Computed values

S2Sn, isolated sheet; HSE03; calculated band gap 2.20 eV
AsGaInP in Cm, No. 8, -2% (010) biaxial strain; WC; calculated smallest direct gap 0.189 eV
GeMgN2 in R-3m, No. 166; PET-OMat-S (machine-learned potential); bulk modulus 189 GPa
Cs2Sn2Cl3Br3 in P4mm, -0.8% biaxial strain in the (110) plane; PET-OMAD-S+D3(BJ) (machine-learned potential); volume 34.1 Å³ per atom